Task: estimate the r2SCAN+U+rVV10 result for TlMn2SbCl8 (C2/m).
Answer: field gradient Vzz (Tl) -13.3 ×10²¹ V/m², field gradient's asymmetry (Tl) 0.70, field gradient Vzz (Mn) 3.81 ×10²¹ V/m², field gradient's asymmetry (Mn) 0.49, quadrupole coupling size (Mn) 30.4 MHz and highest NQR line (Mn) 8.73 MHz

Q: What does r2SCAN+rVV10 give for Rb2TiAt6 (Fm-3m)?
A: The electron density of states mass is 5.8 m_e, the effective density of conduction states at 300 K is 3.5e+20 per cm³, the distance to the next conduction band is 0.00 eV, the hole mass is 0.85 m_e, the hole density of states mass is 3.4 m_e and the effective density of valence states at 300 K is 1.6e+20 per cm³.